GGA-PBEsol run on tetragonal Ga2GeSe (I-42d), P = 2 GPa finished: cell volume per atom = 22.9 A^3/atom
HSE12s run on hexagonal InFeO3, P = 12 GPa (remark: not the ground state) finished: softest optical mode frequency at q = 0 (negative if unstable) = 85.40 1/cm
SevenNet-l3i5 (machine-learned potential) run on monoclinic SrLaF5 (C2/c) finished: cell volume per atom = 15.6 A^3/atom
r2SCAN+rVV10 run on orthorhombic BaCu2O3 (Cmmm) finished: computed band gap = 0.00 eV
r²SCAN run on orthorhombic BaYAgS2Se (Cmcm) finished: ΔEf = -1.87 eV/atom
r²SCAN run on PtAgCu (I4mm) finished: cell volume per atom = 14.6 A^3/atom
r²SCAN run on tetragonal MgLiCuSnSe4 (I-4) finished: ΔEf = -0.85 eV/atom
r²SCAN run on orthorhombic Ni4InSn7 (Amm2) finished: computed band gap = 0.00 eV
Stillinger-Weber (force field) run on tetragonal Cd2HgSTe2 (I-4m2) finished: cell volume per atom = 30.6 A^3/atom
GGA-PBEsol run on tetragonal Cd2MgSTe2 (I-4m2) finished: cell volume per atom = 30.5 A^3/atom
HSE run on tetragonal In2Al3As5 (I-4m2), P = 1 GPa (remark: without LO-TO splitting) finished: top zone-centre optical mode = 383 1/cm
GGA-PBEsol run on hexagonal VNiAs (P-62m) finished: Hill-averaged shear modulus GH = 82.74 GPa, Young's modulus E in the Hill approximation = 218.3 GPa, elastic stiffness constant C11 = 313.4 GPa, elastic stiffness constant C12 = 127.9 GPa, elastic stiffness constant C13 = 167.3 GPa, elastic stiffness constant C33 = 261.7 GPa